First-principles data

LAK run on ordered In0.2Ga0.2Al0.6Sb (Imm2, no. 44) finished: calculated band gap = 1.1 eV
LDA run on Li2NbBiO6 (R-3, no. 148) finished: calculated band gap = 1.7 eV
HSE06 run on K2CaTiS4 (P2/m, no. 10) finished: calculated band gap = 1.4 eV
HSE06 run on ordered Mg0.4Zn0.6S0.2Se0.8 (R3m, no. 160), (10-10) biaxial strain, ε = -1.6% finished: calculated band gap = 2.6 eV
HISS run on Mo2Si (I4/mcm) finished: calculated band gap = 0.0 eV
AM05 run on VPd (Pmma, no. 51), uniaxial [100] strain of -0.75% finished: calculated band gap = 0.0 eV
CAM-B3LYP run on α-silver gallium oxide (R-3m, no. 166) finished: calculated band gap = 5.2 eV [measured: band gap 2.4 eV (α)]
HSE06 run on Ag2Pd3Sn2 (R3m, no. 160), at the lattice parameters of Mg2Pd3Sn2 finished: calculated band gap = 0.0 eV